DFT results

When P-4m2 Si₃Ge doped with 1.5×10²¹ cm⁻³ Al (12.5% of the Ge sites) (ordered alloy, periodic array of neutral dopants, at the undoped r2SCAN lattice, no spin-orbit coupling) is calculated with DFT-r2SCAN (remark: not checked against measurements), the energy difference between the valence band edge and the Fermi level (E_v − E_F) is 0.394 eV and the E_C − E_F is 0.900 eV. We ran LAK on r2SCAN geometries on InAs (F-43m) with Zn on 1.56% of the In sites (2.8×10²⁰ cm⁻³) (periodic array of neutral dopants, at the undoped r2SCAN+rVV10 lattice, no spin-orbit coupling) (remark: not checked against measurements) and found that its energy difference between the valence band edge and the Fermi level (E_v − E_F) is 0.109 eV and its E_C − E_F is 0.695 eV. We ran LAK on r2SCAN geometries on Si3Ge (P-4m2) with In on 1.56% of the Ge sites (1.9×10²⁰ cm⁻³) (ordered alloy, periodic array of neutral dopants, at the undoped r2SCAN lattice, no spin-orbit coupling) (remark: not checked against measurements) and found that its Fermi level position below the valence band maximum of the undoped host at the same hole concentration with a jellium background is 0.120 eV. When Si-doped InP (F-43m, 7.3×10²⁰ cm⁻³, 3.7% of P sites substituted) (periodic array of neutral dopants, at the undoped r2SCAN+rVV10 lattice, no spin-orbit coupling) is calculated with DFT-r2SCAN (remark: not checked against measurements), the Fermi level position below the valence band maximum of the undoped host at the same hole concentration with a jellium background is 0.195 eV. We ran LAK on r2SCAN geometries on InAs (F-43m) with Cd on 3.7% of the In sites (6.6×10²⁰ cm⁻³) (periodic array of neutral dopants, at the undoped r2SCAN+rVV10 lattice, no spin-orbit coupling) (remark: not checked against measurements) and found that its energy difference between the valence band edge and the Fermi level (E_v − E_F) is 0.192 eV and its E_C − E_F is 0.755 eV. When 2H-WSe₂ (P63/mmc) substitutionally doped with vanadium to 3.2×10²⁰ cm⁻³ (2% of the tungsten sites) (bulk layered crystal, periodic array of neutral dopants, at the undoped r2SCAN+rVV10 lattice, no spin-orbit coupling) is calculated with TASK on r2SCAN+rVV10 geometries (remark: not checked against measurements), the rigid-band E_V − E_F of the undoped host at the same hole density is 0.210 eV and the DOS at the Fermi level in the rigid-band approximation (undoped host, same hole density) is 2.4e+21 per eV per cm³. When Ge (Fd-3m) with Tl on 3.12% of the Ge sites (1.4×10²¹ cm⁻³) (periodic array of neutral dopants, at the undoped r2SCAN lattice, no spin-orbit coupling, conduction band edge taken at L) is calculated with DFT-r2SCAN (remark: not checked against measurements), the Fermi level position below the valence band maximum of the undoped host at the same hole concentration with a jellium background is 0.492 eV. We ran LAK on r2SCAN geometries on Tl-doped SiGe (F-43m, 7.3×10²⁰ cm⁻³, 3.12% of Si sites substituted) (ordered alloy, periodic array of neutral dopants, at the undoped r2SCAN lattice, no spin-orbit coupling) (remark: not checked against measurements) and found that its Fermi level position below the valence band maximum of the undoped host at the same hole concentration with a jellium background is 0.289 eV. When Ge (Fd-3m) with Al on 1.56% of the Ge sites (6.8×10²⁰ cm⁻³) (periodic array of neutral dopants, at the undoped r2SCAN lattice, no spin-orbit coupling, conduction band edge taken at L) is calculated with HSE06 on r2SCAN geometries (remark: not checked against measurements), the rigid-band E_V − E_F of the undoped host at the same hole density is 0.322 eV and the DOS at the Fermi level in the rigid-band approximation (undoped host, same hole density) is 3.4e+21 per eV per cm³. When SiGe (F-43m) with In on 3.12% of the Si sites (7.3×10²⁰ cm⁻³) (ordered alloy, periodic array of neutral dopants, at the undoped r2SCAN lattice, no spin-orbit coupling) is calculated with TASK on r2SCAN geometries (remark: not checked against measurements), the Fermi level position below the valence band maximum of the undoped host at the same hole concentration with a jellium background is 0.329 eV. When Si (Fd-3m) doped with 1.85 at.% substitutional Ga (9.2×10²⁰ cm⁻³) (periodic array of neutral dopants, at the undoped r2SCAN lattice, no spin-orbit coupling) is calculated with HSE06 on r2SCAN geometries (remark: not checked against measurements), the Fermi level position below the valence band maximum of the undoped host at the same hole concentration with a jellium background is 0.294 eV. We ran DFT-r2SCAN on GaAs (F-43m) with Ge on 6.25% of the As sites (1.4×10²¹ cm⁻³) (periodic array of neutral dopants, at the undoped r2SCAN lattice, no spin-orbit coupling) (remark: not checked against measurements) and found that its energy difference between the valence band edge and the Fermi level (E_v − E_F) is 0.315 eV and its E_C − E_F is 1.189 eV.